DFT results

Crystal & System & Method & Remark & Result \\
\hline
silicon (100) surface in the 2×1 reconstruction with one hydrogen atom bonded to each dimer atom & C atom (in C5H3F6O2; bonded to H and 2 C) of reacted hexafluoroacetylacetone (enol) (turned into C5H3F6O2 (with H from the slab, on Si)), 0.85 nm⁻² coverage & HSE06 ΔSCF on r2SCAN+rVV10 geometries & its lab check passed, but had no case like this; other products may be lower & C 1s core ionization energy (relative to the vacuum level of the surface with no adsorbate, calibrated using one experimental peak) 289.53 eV \\
SiO2(101) (α-cristobalite, 4.9 F nm⁻²) & C atom (bonded to 3 H and N; one of 2 alike) of intact adsorbed SiMe3(NMe2), 0.61 nm⁻² coverage & HSE06 ΔSCF on r2SCAN+rVV10 geometries & its lab check passed, but had no case like this & C 1s core ionization energy (relative to the vacuum level of the surface with no adsorbate, calibrated using one experimental peak) 291.99 eV \\
clean Ru(0001) surface & C atom (in C8H10O2Ru; bonded to 3 H and C; one of 2 alike) of the adsorbed product of the step Ru(dmbd)(CO)3 → Ru(dmbd)(CO)2* + CO* (dmbd = 2,3-dimethylbutadiene), 0.99 nm⁻² coverage & RPBE ΔSCF on r2SCAN+rVV10 geometries & its lab check passed, but had no case like this; the product may have lower forms; a charge-transfer final state, so the main line may lie higher & C 1s XPS peak position on a Fermi-referenced binding-energy scale calibrated with one measured line 284.58 eV \\
a-HfO2 with F coverage of 6.7 nm⁻² & C atom (in C2H3O2; bonded to 3 H and C) of reacted acetic acid (split into C2H3O2 (on Hf) and H (on O)), 0.84 nm⁻² coverage & r2SCAN ΔSCF on r2SCAN+rVV10 geometries & its lab check passed, but had no case like this; one small patch, and a learned potential made the glass; the surface is metastable, as it has a lower form; other products may be lower & C 1s core ionization energy (relative to the vacuum level of the surface with no adsorbate, calibrated using one experimental peak) 291.11 eV \\